First-principles data

With the study of doping limits (r2SCAN, against HSE06's band edges), we obtain for cubic Sn2Ca6NF [Fm-3m] a n-type doping limit below the conduction-band bottom of 0.042 eV and a p-type doping limit above the valence-band top of -0.94 eV.
With the study of doping limits (r2SCAN+rVV10, against HSE06's band edges), we obtain for orthorhombic C4H6O2N4 [Cmcm] a n-type doping limit below the conduction-band bottom of 2.51 eV.
Calculations on PbTi(BO3)2 [R-3] with the study of doping limits (r2SCAN, against HSE06's band edges) yield a n-type doping limit below the conduction-band bottom of 0.66 eV and a p-type doping limit above the valence-band top of 0.96 eV.
With the study of doping limits (r2SCAN+rVV10, against HSE06's band edges), we obtain for tetragonal Sn2ZnCdAs4 [I-4] a n-type doping limit below the conduction-band bottom of -0.54 eV and a p-type doping limit above the valence-band top of -0.04 eV.
Calculations on cubic BeO [F-43m] with the study of doping limits (r2SCAN, against HSE06's band edges) yield a n-type doping limit below the conduction-band bottom of 1.48 eV, a p-type doping limit above the valence-band top of 0.63 eV and a lower doping limit of 0.63 eV.
Calculations on wurtzite MgSe with the study of doping limits (r2SCAN, against HSE06's band edges) yield a n-type doping limit below the conduction-band bottom of -0.66 eV and a p-type doping limit above the valence-band top of 0.24 eV.
Calculations on monoclinic V4SnO12 [C2] with the study of doping limits (r2SCAN, against HSE06's band edges) yield a n-type doping limit below the conduction-band bottom of 0.071 eV.
Calculations on Sm2Ta2O7Cl2 [C2/m] with the study of doping limits (r2SCAN, against HSE06's band edges) yield a n-type doping limit below the conduction-band bottom of -0.33 eV and a p-type doping limit above the valence-band top of 1.13 eV.
With the study of doping limits (r2SCAN, against HSE06's band edges), we obtain for pyrochlore Y2Ti2O7 [Fd-3m] a n-type doping limit below the conduction-band bottom of 0.428 eV and a p-type doping limit above the valence-band top of 1.56 eV.
With the study of doping limits (r2SCAN, against HSE06's band edges), we obtain for α-Al2O3 [R-3c] a n-type doping limit below the conduction-band bottom of 1.53 eV and a p-type doping limit above the valence-band top of 0.86 eV.
With the study of doping limits (r2SCAN+rVV10, against HSE06's band edges), we obtain for chalcopyrite CuGaTe2 [I-42d] a n-type doping limit below the conduction-band bottom of 0.764 eV and a p-type doping limit above the valence-band top of -0.41 eV.
Calculations on monoclinic Al2Cu2Te3Se [C2] with the study of doping limits (r2SCAN+rVV10, against HSE06's band edges) yield a n-type doping limit below the conduction-band bottom of 1.20 eV, a p-type doping limit above the valence-band top of -0.22 eV and a lower doping limit of -0.22 eV.
With the study of doping limits (r2SCAN+rVV10, against HSE06's band edges), we obtain for orthorhombic SrN6 [Fddd] a n-type doping limit below the conduction-band bottom of -0.12 eV and a p-type doping limit above the valence-band top of 2.65 eV.
Calculations on Ca2Mg2As2O [I4/mmm] with the study of doping limits (r2SCAN, against HSE06's band edges) yield a n-type doping limit below the conduction-band bottom of -0.35 eV and a p-type doping limit above the valence-band top of -0.05 eV.
Calculations on stannite ZnCu2GeS4 [I-42m] with the study of doping limits (r2SCAN+rVV10, against HSE06's band edges) yield a n-type doping limit below the conduction-band bottom of 0.83 eV and a p-type doping limit above the valence-band top of 0.18 eV.
With the study of doping limits (r2SCAN+rVV10, against HSE06's band edges), we obtain for trigonal Cu2BaGeS4 [P3_121] a n-type doping limit below the conduction-band bottom of 1.05 eV and a p-type doping limit above the valence-band top of 0.15 eV.
With the study of doping limits (r2SCAN, against HSE06's band edges), we obtain for kyawthuite (BiSbO4) [C2/c] a n-type doping limit below the conduction-band bottom of 0.14 eV and a p-type doping limit above the valence-band top of 1.18 eV.
With the study of doping limits (r2SCAN, against HSE06's band edges), we obtain for monoclinic Zr2Lu2O7 [C2/m] a n-type doping limit below the conduction-band bottom of 0.57 eV and a p-type doping limit above the valence-band top of 2.25 eV.
With the study of doping limits (r2SCAN, against HSE06's band edges), we obtain for β-ZnC2O4 a n-type doping limit below the conduction-band bottom of 1.31 eV and a p-type doping limit above the valence-band top of 1.53 eV.
With the study of doping limits (r2SCAN, against HSE06's band edges), we obtain for orthorhombic Ga2Na2GeS6 [Fdd2] a n-type doping limit below the conduction-band bottom of 1.33 eV and a p-type doping limit above the valence-band top of 0.99 eV.
With the study of doping limits (r2SCAN, against HSE06's band edges), we obtain for monoclinic TaCuO3 [C2/m] a n-type doping limit below the conduction-band bottom of 1.499 eV and a p-type doping limit above the valence-band top of 0.78 eV.
With the study of doping limits (r2SCAN+rVV10, against HSE06's band edges), we obtain for trigonal Bi4As2S3 [P-3m1] a n-type doping limit below the conduction-band bottom of 0.13 eV and a p-type doping limit above the valence-band top of 0.84 eV.
Calculations on rhombohedral Al2SrSb2O7 [R32] with the study of doping limits (r2SCAN, against HSE06's band edges) yield a n-type doping limit below the conduction-band bottom of 0.66 eV.
With the study of doping limits (r2SCAN+rVV10, against HSE06's band edges), we obtain for monoclinic Cd2MgTe3 [Cc] a n-type doping limit below the conduction-band bottom of 0.00 eV and a p-type doping limit above the valence-band top of 0.06 eV.